Simulation summary

Q: What does PET-OMat-S (machine-learned potential) give for Ag2SrGeSi (I4mm)?
A: The shear modulus (Hill average) is 35.10 GPa, the Young's modulus (Hill average) is 88.78 GPa, the elastic constant C11 is 110.2 GPa, the elastic constant C12 is 25.80 GPa, the elastic constant C13 is 47.17 GPa and the elastic constant C33 is 107.1 GPa.

Q: What does GGA-PBEsol give for PtFeTiLi (F-43m)?
A: The elastic Debye temperature is 333.8 K.

Q: What does GGA-PBEsol give for CdLiRb2F6 (Fm-3m)?
A: The bulk modulus is 44 GPa.

Q: What does HSE03+SOC give for the BiPt2Y2(100) surface (P4/mbm) (15.8 Å thick film)?
A: The calculated band gap is 0.00 eV.

Q: What does r²SCAN give for a neutral Ni vacancy in Ni2ZnAl2 (P-3m1) (30-atom cell)?
A: The density of states within about 0.4 eV of the Fermi level is 0.399 states/eV per atom.

Q: What does PET-OMat-S (machine-learned potential) give for Al5Ni2TaTi2 (P4/mbm) (remark: without LO-TO splitting)?
A: The highest zone-center phonon is 447 cm-1.

Task: estimate the r²SCAN result for the (110) surface of Mg2V2O7 (magnesium pyrovanadate) (C2/m) (10.1 Å thick film).
Answer: ionization potential 7.83 eV

Task: estimate the HSE result for the (101) surface of MnAu4Ag (P4/mmm) (9.4 Å film) (remark: not the ground state).
Answer: magnetic moment 0.78 μB/atom

Task: estimate the GGA-PBEsol result for a neutral vacancy on the P sublattice (site 1 of 2) in La5P4Sb (C2/m) (pure-element reservoirs, 30-atom supercell).
Answer: formation energy 2.91 eV

Task: estimate the r²SCAN result for Al substituting for Co in Mn2CoB2 (Cmmm) (1 in 6).
Answer: substitution energy 0.12 eV

Task: estimate the r²SCAN result for a Li dopant on a Ga site in GaMnGe (P4/nmm) (substituted fraction x = 1/8).
Answer: substitution energy -0.30 eV

Task: estimate the PET-OMat-S (machine-learned potential) result for a neutral H interstitial in ZnCd2Mg3S6 (P3m1) (pure-element reservoirs, 48-atom supercell).
Answer: formation energy 1.50 eV

Task: estimate the TM result for TiTa2Ba3O9 (P-3m1).
Answer: density of states within about 0.4 eV of the Fermi level 0.251 states/eV per atom

Q: What does GGA-PBEsol give for the ZnAgNiLa2(010) surface (P2_1/m) (9.0 Å thick film)?
A: The surface energy is 1.07 J/m2.

Task: estimate the GGA-PBEsol result for a neutral Li interstitial in MgRbBO3 (P2_13) (24-atom host supercell).
Answer: net spin moment of the cell 0.926 μB and largest spin moment on one atom 0.058 μB

Q: What does r²SCAN give for Ti9Ge2Te16 (C2/m) (pair in the middle configuration)?
A: The density of states within about 0.4 eV of the Fermi level is 0.473 states/eV per atom.